{"formula": "Ti9S28", "sg": "P321", "case": "(10-13) surface", "xc": "r²SCAN+rVV10", "surface energy γ [J/m^2]": 0.22}
{"formula": "BaLa2O4", "sg": "Fd-3m", "case": "(311) face", "xc": "r²SCAN+rVV10", "surface energy γ [J/m^2]": 0.97}
{"formula": "Ra(NO3)2", "sg": "P-1", "case": "(010) surface", "xc": "r²SCAN+rVV10", "remark": "perhaps lowered by a distortion", "surface energy γ [J/m^2]": 0.29}
{"formula": "Cr2Pt2N", "sg": "P63/mmc", "case": "(0001) face, NSP calculation", "xc": "DFT-PBEsol", "surface energy γ [J/m^2]": 1.53}